a single Y adatom on Pt(100) by r²SCAN+rVV10 (remark: this method missed its lab check on metal adatoms) -> E_ads (vs. isolated atom, negative = bound) -8.357 eV
one Ni adatom on the Cu(111) surface biaxially compressed by 1.5% by r²SCAN+rVV10 (remark: this method missed its lab check on metal adatoms; functionals disagree on its spin) -> E_ads (vs. isolated atom, negative = bound) -3.125 eV